Calculated properties

KNi2Sb2P2 (Immm), (100) surface, 12.6 Å film | r²SCAN | mean distance to the nearest neighbour: 2.424 Å | distance between the film's outermost nuclei: 11.20 Å | shortest distance between two atoms: 2.118 Å
Fe6SnSi (P4/mmm, no. 123), substitutional antimony impurity at the tin site, 1/4 substitution | PBEsol+DMFT | largest lasting moment of a d shell in the paramagnet: 2.394 μB | largest instantaneous moment of a d shell: 2.630 μB
CdZnTe2 (P3m1, no. 156), substitutional mercury impurity at the zinc site, 1/9 substitution | HSE | substitution energy: 0.61 eV
BaAg2Ge2 (I4/mmm, no. 139) | GGA-PBEsol | density of states within about 0.2 eV of the Fermi level: 0.355 states/eV per atom
BaSr3Si6 (Amm2, no. 38) | GGA-PBEsol | volume: 24.5 Å³ per atom
SnF3 (Fm-3m), (001) surface, 13.0 Å film | HSEsol | theoretical band gap: 3.98 eV
Hf3TiS4Se4, freestanding sheet | r²SCAN | ionization potential: 6.05 eV
Sr2Zn3Al4Si (P-4m2), neutral Zn interstitial, 30-atom cell, from the pure elements | GGA-PBEsol | defect formation energy: 2.15 eV
Sr3ZnPtO6 (R-3c, no. 167), substitutional gallium impurity at the zinc site, 1/4 substitution | GGA-PBEsol | net spin moment of the cell: 1 μB | largest spin moment on one atom: 0.245 μB
Pt3PdTe8 (C2/m, no. 12) | HSE | density of states within about 0.4 eV of the Fermi level: 0.304 states/eV per atom
MgZnSn (Cmc21, no. 36), substitutional indium impurity at the zinc site, 1/8 substitution | GAM (remark: doubtful: it includes the strain energy of another functional's geometry) | substitution energy: 0.24 eV
Ti2RhC (R-3m, no. 166), substitutional sulfur impurity at the carbon site, 1/7 substitution | GGA-PBEsol | density of states within about 0.4 eV of the Fermi level: 0.649 states/eV per atom
Co4B6O13 (I-43m, no. 217), substitutional copper impurity at the cobalt site, 1/8 substitution | HSE (remark: not the ground state; doubtful: it includes the strain energy of another functional's geometry) | substitution energy: 2.57 eV
Cs2OsZnC6N6 (Fm-3m) | DD-r²SCANH | theoretical widest gap near the Fermi level: 6.851 eV | theoretical gap between filled and empty levels: 6.851 eV
ScWN3 (P21/m), (001) surface, 15.0 Å film | r²SCAN | surface energy: 1.10 J/m²
SrWF5 (C2/c, no. 15), substitutional niobium impurity at the tungsten site, 1/4 substitution | r²SCAN | lattice constant a: 9.660 Å | lattice constant b: 6.942 Å | lattice constant c: 7.989 Å | mean distance from the doped site to its 6 nearest neighbours: 2.079 Å | change in volume per atom: 2.731 %
Fe5Ga3 (Cmmm) | r²SCAN | energy of formation: -0.09 eV per atom
La3CoAl3Si2 (P-62m, no. 189), (10-10) surface, d_slab = 12.2 Å | r²SCAN | mean distance to the nearest neighbour: 2.717 Å | distance between the film's outermost nuclei: 11.11 Å | shortest distance between two atoms: 2.600 Å
V2MoMn (Fm-3m, no. 225) | r²SCAN+SOC | density of states within about 0.4 eV of the Fermi level: 0.618 states/eV per atom
Cd7Se5Te2 (R3m, no. 160) | r²SCAN+D3(BJ)-ATM | theoretical widest gap near the Fermi level: 0.546 eV | theoretical gap between filled and empty levels: 0.546 eV
Ta2NbCo9 (R-3m, no. 166), (0001) surface, d_slab = 6.2 Å | r²SCAN | work function: 4.92 eV
FeCo4Ge (C2/m, no. 12) | SevenNet-l3i5 (machine-learned potential) | energy of formation: -0.08 eV per atom
V2Mo5 (C2/m, no. 12), (100) surface, d_slab = 9.6 Å | r²SCAN | work function: 4.15 eV
Co3NiB4 (Pm, no. 6) | PET-OMat-S (machine-learned potential) | energy of formation: -0.35 eV per atom
SnSiGe2 (Pmc21, no. 26), neutral germanium vacancy (site 4 of 4), 32-site supercell, all Δμ = 0 relative to the elemental phases | HSE (remark: doubtful: it includes the strain energy of another functional's geometry) | defect formation energy: 2.25 eV
AgAuIn2Te8 (P-1) | GGA-PBEsol (remark: doubtful: the cell and its end members may not have kept one structure) | energy of mixing from AuInTe4 and AgInTe4 in the C2/m structure: -4.813 meV/atom
Ti4Ir3 (P-1, no. 2), neutral iridium vacancy (site 3 of 3), supercell of 28 atoms, under titanium-rich conditions | PET-OMat-S (machine-learned potential) | defect formation energy: 0.43 eV
Sr2Hf3S8 (C2/m, no. 12), substitutional oxygen impurity at the sulfur site (site 2 of 3), 1/16 substitution | GGA-PBEsol | theoretical widest gap near the Fermi level: 1.559 eV | theoretical gap between filled and empty levels: 1.559 eV
HgP2 (P43212, no. 96), (001) surface, d_slab = 4.9 Å | HSE06+BSE | binding energy of the lowest direct exciton: 0.710 eV | energy of the lowest bright exciton: 1.423 eV
YAgSSe (R-3m, no. 166) | PET-MAD-S 1.6 (machine-learned potential) | elastic constant C44: 21.20 GPa | Poisson's ratio (Hill average): 0.401 | longitudinal speed of sound in a polycrystal: 3.983 km/s | transverse speed of sound in a polycrystal: 1.618 km/s | elastic Debye temperature: 190.5 K
V5Al4 (I4/mmm, no. 139), (110) surface, d_slab = 12.2 Å | HSE | theoretical band gap: 0.00 eV
Ca3Pd2Au7 (C2/m, no. 12), (100) surface, d_slab = 4.5 Å | MS0 (remark: doubtful) | density of states within about 0.2 eV of the Fermi level: 0.435 states/eV per atom